First-principles data

[r2SCAN+rVV10] m-ZrO2 (space group P21/c) with substitutional Ta at 12.5% of cation sites and N at 6.25% of anion sites, stress-free, one quasi-random Zr28Ta4O60N4 cell: effective coordination number of N = 3.7, mean bond length of N = 2.124 Å